{"compound": "GeBiSbTe4", "space_group": "P2_1/m", "method": "rev-vdW-DF2", "average layer-to-layer distance [Å]": 13.72}
{"compound": "ordered ZnSe0.4Te0.6", "space_group": "R3m", "method": "PET-MAD-S 1.6+D3(BJ) (machine-learned potential)", "remark": "without LO-TO splitting", "ω_max(Γ) [cm-1]": 231}
{"compound": "ordered PbTe0.25S0.75", "space_group": "Pm-3m", "method": "WC", "remark": "doubtful: it includes the strain energy of another functional's geometry", "enthalpy of mixing ΔH_mix from the Fm-3m end members PbS and PbTe [meV atom⁻¹]": 76.36}
{"compound": "magnesium zinc oxide (MgZn2O3)", "space_group": "Imm2", "system": "(010) slab, thickness t = 19.4 Å", "method": "LAK", "valence band maximum below the vacuum level [eV]": 6.35}
{"compound": "ordered InAs0.4Sb0.6", "space_group": "Cm", "method": "r2SCAN", "cell parameter a [Å]": 7.822, "b [Å]": 4.516, "cell parameter along the c axis [Å]": 18.60}
{"compound": "tin silicide (SnSi5)", "space_group": "P3m1", "system": "(11-20) slab, H-passivated thin film, t = 6.0 Å", "method": "LDA", "electron affinity (EA) [eV]": 3.50}
{"compound": "GaAl3O6", "space_group": "R-3", "system": "(11-20) surface, 7.3 Å film", "method": "HSE06", "electron affinity (EA) [eV]": 3.98}
{"compound": "In", "space_group": "P63/mmc", "system": "(0001) surface, 5.5 Å film", "method": "PBE", "average distance from each atom to its closest neighbor [Å]": 3.383, "film thickness (nucleus to nucleus) [Å]": 2.815, "shortest interatomic contact [Å]": 3.383}